At the DFT (PBEsol) level, the KLi$_{2}$F$_{3}$(100) surface (I4/mmm) (7.5 Å film) shows a surface energy of 0.42 J/m².

According to MVS, a Pt dopant on a Pd site (Pt$_\text{Pd}$) (12-fold site) in ZrPd$_{7}$As$_{2}$ (Fmmm) (1 in 21) has a density of states within about 0.4 eV of the Fermi level of 0.420 states/eV per atom.

According to mBEEF, L12 DyAl$_{3}$ has a calculated band gap of 0.00 eV.

At the HISS level, ScPd$_{6}$PbGe (P$\bar{6}$) shows a density of states within about 0.4 eV of the Fermi level of 0.204 states/eV per atom and an energy of mixing from ScPd6Ge2 and ScPd6Pb2 in the P-62m structure of 12.77 meV/atom.